PBEsol+DMFT predicts that MnCu₃Al₂ [Cmmm] (under 8 GPa pressure) has a max. long-lived d moment (PM state) of 2.640 μ_B and a maximum equal-time d-shell moment of 2.983 μ_B.